Simulation summary

derived from r²SCAN and from diffusion Monte Carlo on cohesion (with LDA's fixed nodes) gives monoclinic Al2Si2O7 in #15 a DMC cohesive energy density of 0.617 eV/Å³.
derived from r²SCAN and from diffusion Monte Carlo on cohesion (with LDA's fixed nodes) predicts that rock-salt CaO in #225 has a DMC cohesive energy density of 0.399 eV/Å³.
derived from r²SCAN and from diffusion Monte Carlo on cohesion (with LDA's fixed nodes) gives rock-salt MgO a DMC cohesive energy density of 0.554 eV/Å³.
derived from r²SCAN and from diffusion Monte Carlo on cohesion (with LDA's fixed nodes) gives rhombohedral CaAl2O7B2 in #167 a DMC cohesive energy density of 0.496 eV/Å³.